DFT results

At the PBE level, a neutral Si-on-Pt antisite (SiPt) in PdPtSi2 [Pmn21] (under +1.6% of biaxial strain in the (001) plane (on the ordered crystal's own axes), 32-atom cell) shows an average DOS within approximately ±0.4 eV of the Fermi level of 0.288 states/eV per atom.
At the PBEsol level, ordered PtGe0.5Si0.5 [Pm] shows an avg. distance from Pt to its 10 NNs of 2.703 Å.
At the PBEsol level, a Te-for-Sb substitution (TeSb) in ordered AlAs0.8Sb0.2 [I-4] (1 in 4) (remark: doubtful: it includes the strain energy of another functional's geometry) shows an energy of substitution of 0.38 eV.
At the PBEsol level, the (100) surface of ZnO [P42/mnm] (5.5 Å film) shows a mean nearest-neighbour (NN) spacing of 1.866 Å, a film thickness t from the outermost nuclear positions of 3.111 Å and a shortest nearest-neighbor distance of 1.851 Å.